Simulation summary

According to PBEsol, silicon(IV) oxide (space group #92) (α-cristobalite structure, in tension along [001], other stresses relaxed) (remark: past the first instability in r2SCAN) has a true stress at 27.5% tensile strain of 24.3 GPa, a true stress at 30% tensile strain of 28.0 GPa, a true stress at 32.5% tensile strain of 32.0 GPa, a true stress at 35% tensile strain of 35.9 GPa, a true stress at 37.5% tensile strain of 39.9 GPa and a true stress at 40% tensile strain of 43.8 GPa.
At the HSE06 ΔSCF on r²SCAN+rVV10 geometries level, a Si atom (bonded to 2 C and 2 N, and to N of the surface) of intact adsorbed SiMe2(NMe2)2 on clean β-Si₃N₄(0001) slab (coverage 0.67 per nm²) (remark: its lab check passed, but had no case like this; the surface is metastable, as it has a lower form; at best metastable, as a reacted form is lower) shows a Si 2p3/2 core-level binding energy (CLBE, from the surface's pre-adsorption vacuum level, aligned to one measured peak) of 107.89 eV and a binding energy offset of the silicon 2p3/2 photoemission peak from the substrate's own peak of 1.07 eV.
According to r²SCAN+rVV10, the ligand transfer F* + SiCl3(CH3) → Cl* + SiFCl2(CH3), which hands Cl to a top In atom (originally bonded to 3 O and 3 F) on fluorinated bixbyite In2O3(111), with 3.4 F per nm² (1.78 nm² cell) has a zero-point energy correction to the transition-state energy, relative to the separated reactants of 0.03 eV and a zero-point vibrational energy correction to the overall reaction energy, separated reactants to separated products of 0.02 eV.
At the r2SCAN level, interstitial Ir (Irᵢ) diffusion in trimolybdenum silicide (space group #223) shows a Bader charge on Ir at the saddle point of -1.81 e, a local magnetic moment on Ir in the transition state of 0 Bohr magnetons, a saddle-point relaxation volume of 25.9 Å3, a d_min(Ir-Si) at the TS of 2.08 Å and a d_min(Ir-Mo) at the TS of 2.46 Å.